Calculated properties

| Compound | Space group | System | Theory | Result | measured |
|---|---|---|---|---|---|
| orthorhombic O6 Ru2 W1 | Pbcn | - | DFT-r2SCAN | density 8.48 g/cm³; energy above competing phases 43 meV/atom; cohesive energy 5.76 eV/atom; states at Fermi level 0.16 per eV per atom | - |
| Ni2Pd2Au | I4/mmm | - | DFT-r2SCAN | bulk modulus 183 GPa | - |
| Hf5MnSb3 | P63/mcm | (11-20) surface | DFT-r2SCAN | work function 4.22 eV | - |
| monoclinic O8 V2 W1 | Cm | - | DFT-r2SCAN | magnetic moment 0.00 μB/atom | - |
| tetragonal Mn1 Se1 | P4/nmm | - | DFT-HSE06 | computed band gap 2.84 eV | Mn1 Se1 (NaCl type, Fm-3m): band gap = 2.5 eV |
| orthorhombic In2 O6 Sn1 Zn1 | Pna2_1 | - | r²SCAN+rVV10 | volume 12.5 Å³/atom | - |
| rhombohedral Ag3 Bi2 Cs2 Rb1(0001) surface | R-3m | - | DFT-r2SCAN | ionization potential 2.74 eV | - |
| orthorhombic Mn1 O6 Os2 | Pbcn | - | r²SCAN+U | computed band gap 0.32 eV | - |